{"compound": "MoTc2Si", "space_group": "P4/mmm, #123", "method": "DFT-r2SCAN", "ρ_calc [g/cm3]": 9.56, "crystal binding energy relative to isolated atoms [eV/atom]": 5.98, "total density of states (TDOS) at E_F [per eV per atom]": 0.57}
{"compound": "LiLa2Ni2N3", "space_group": "Immm", "method": "DFT-r2SCAN", "ρ_calc [g/cm3]": 5.54, "crystal binding energy relative to isolated atoms [eV/atom]": 4.96, "total density of states (TDOS) at E_F [per eV per atom]": 0.086}
{"compound": "GdCrRu4Si3", "space_group": "P4/nmm, #129", "method": "DFT-r2SCAN", "ρ_calc [g/cm3]": 8.60, "formation energy ΔE_cp relative to the most competing phases [meV per atom]": 41, "crystal binding energy relative to isolated atoms [eV/atom]": 5.90, "total density of states (TDOS) at E_F [per eV per atom]": 0.66}
{"compound": "CoFe2SiO6", "space_group": "R3, #146", "method": "r2SCAN+U", "ρ_calc [g/cm3]": 5.18, "formation energy ΔE_cp relative to the most competing phases [meV per atom]": 116}
{"compound": "Li3NbS4", "space_group": "Pmn2_1, #31", "method": "DFT-r2SCAN", "ρ_calc [g/cm3]": 2.81, "formation energy ΔE_cp relative to the most competing phases [meV per atom]": 67, "crystal binding energy relative to isolated atoms [eV/atom]": 4.16, "measured": "Li3NbS4 (rock salt): density 2.92 g/cm³ (powder, mechanochemically prepared, may contain amorphous phase, gas pycnometry)"}
{"compound": "GeV4O10", "space_group": "P4_2/mnm, #136", "method": "DFT-r2SCAN", "ρ_calc [g/cm3]": 4.99, "crystal binding energy relative to isolated atoms [eV/atom]": 5.85}
{"compound": "ZrBeB6", "space_group": "Fm-3m, #225", "method": "DFT-PBE", "ρ_calc [g/cm3]": 2.01, "formation energy ΔE_cp relative to the most competing phases [meV per atom]": 2432, "crystal binding energy relative to isolated atoms [eV/atom]": 3.88, "total density of states (TDOS) at E_F [per eV per atom]": 0.53}
{"compound": "LiCuFeF6", "space_group": "P4_2nm, #102", "method": "r2SCAN+U", "ρ_calc [g/cm3]": 4.08, "formation energy ΔE_cp relative to the most competing phases [meV per atom]": 10}